{"formula": "LaCu₄GeP₂", "sg": "No. 129", "case": "neutral missing Ge atom, Ge-rich chemical potentials", "xc": "r²SCAN", "unrelaxed defect formation energy [eV]": 1.72, "net magnetic moment change Δμ [Bohr magnetons]": 0.0}